Calculated properties

Formula	System	Method	Remark	Mean reaction energy (from zero up to this coverage) [eV]
originally adsorbate-free Si(100) with buckled dimer rows in p(2×2) order, with 13.5 F nm⁻² added by adsorption	reaction F(g) → F(surface), simulation cell with a 1.18 nm² cross-section parallel to the surface	r²SCAN+rVV10	this method missed its lab check on metals; a rebuilt layer, which a real surface needn't reach	-5.41